## Pd-for-Ta substitution in amorphous Ta$_{4}$N$_{5}$, mean over sites
RPBE on r2SCAN geometries results
remark: not checked against measurements; a learned potential made the glass; some hops differ from the host atom's; only 1 site gave a value; sites were chosen for an easy hop of the host's atom
activation energy of the vacancy hop relative to that of Ta itself (difference in barriers minus vacancy binding): 0.16 eV

## Bi-for-Ta substitution in amorphous Ru$_{50}$Ta$_{50}$, mean over sites
RPBE on r2SCAN geometries results
remark: the same calculation in r2SCAN missed its lab check; a learned potential made the glass; only 2 sites gave a value; sites were chosen for an easy hop of the host's atom
activation energy of the vacancy hop relative to that of Ta itself (difference in barriers minus vacancy binding): -0.99 eV

## Nb-for-Ta substitution in amorphous Cu$_{50}$Ta$_{50}$, mean over sites
PBEsol on r2SCAN geometries results
remark: the same calculation in r2SCAN missed its lab check; a learned potential made the glass; only 2 sites gave a value; sites were chosen for an easy hop of the host's atom
activation energy of the vacancy hop relative to that of Ta itself (difference in barriers minus vacancy binding): -0.07 eV

## Pt on Ta's site in amorphous Ta50C25N25, mean over sites
RPBE on r2SCAN geometries results
remark: not checked against measurements; a learned potential made the glass; some hops end in hardly any well; some hops differ from the host atom's; sites were chosen for an easy hop of the host's atom
activation energy of the vacancy hop relative to that of Ta itself (difference in barriers minus vacancy binding): -0.46 eV

## Be-for-Ta substitution in amorphous Ru$_{37}$Ta$_{37}$N$_{26}$, mean over sites
RPBE on r2SCAN geometries results
remark: not checked against measurements; a learned potential made the glass; some hops differ from the host atom's; only 1 site gave a value; sites were chosen for an easy hop of the host's atom
activation energy of the vacancy hop relative to that of Ta itself (difference in barriers minus vacancy binding): -1.63 eV